Calculated properties

| compound | method | remark | result |
|---|---|---|---|
| TiOs contact on c-BN(001) | r²SCAN with HSE06 band edges | this method failed its lab check | Schottky barrier Φn 3.21 eV; Schottky barrier Φp 2.57 eV |
| amorphous Sc0.8Si0.2O0.97N0.42 on GaN | r²SCAN with hybrid band edges | a learned potential made the glass; this method failed a lab check: barrier for electrons | conduction-edge offset (Sc0.8Si0.2O0.97N0.42 relative to GaN) 1.516 eV |